Ca2SiS4 [P2_1/m] was studied in MS-B86bl, where its orientationally averaged effective hole mass (harmonic average) equals 0.899 mₑ.
Cs2InCl5 [P4/mmm] (+1% uniaxial strain along [100], other dimensions held) was studied in PBEsol (remark: doubtful), where its orientationally averaged effective hole mass (harmonic average) equals 1.621 mₑ.
Within PBEsol, AgCdAlTe3 [Cm] (+0.8% biaxial strain in the (001) plane) (remark: doubtful) is found to have an orientationally averaged effective hole mass (harmonic average) of 0.164 mₑ.
Within r2SCAN, InCdLiSe3 [Cm] (ε_biax = +2% in the (010) plane) (remark: doubtful) is found to have an orientationally averaged effective hole mass (harmonic average) of 0.472 mₑ.
NbF5 [P4/n] (at 4.5 GPa) was studied in HSE06+D3 (remark: doubtful), where its orientationally averaged effective hole mass (harmonic average) equals 5.796 mₑ.
Within vdW-DF2, BaLa2O4 [Cmcm] (+1.5% uniaxial strain along [100], other dimensions held) (remark: doubtful) is found to have an orientationally averaged effective hole mass (harmonic average) of 1.895 mₑ.
AlGa4AsN6 [R3] was studied in r2SCAN, where its orientationally averaged effective hole mass (harmonic average) equals 1.417 mₑ.
Within r2SCAN+D3(BJ), C8H8I4 [P2_1/c] (+3% strain along the [010] axis, no transverse cell relaxation) is found to have an orientationally averaged effective hole mass (harmonic average) of 1.383 mₑ.
Within LDA, Cd2SSe [P3m1] is found to have an orientationally averaged effective hole mass (harmonic average) of 0.207 mₑ.
Within PBEsol+D3, ZnGaInO4 [R3m] (ε_biax = +1% in the (10-10) plane) (remark: doubtful) is found to have an orientationally averaged effective hole mass (harmonic average) of 1.107 mₑ.
Within TASK, Li2RbBrCl2 [Immm] (ε_[010] = +0.8%, uniaxial) (remark: doubtful) is found to have an orientationally averaged effective hole mass (harmonic average) of 1.871 mₑ.
Zn2SrRb2S4 [C2/m] was studied in MVS (remark: doubtful), where its orientationally averaged effective hole mass (harmonic average) equals 1.032 mₑ.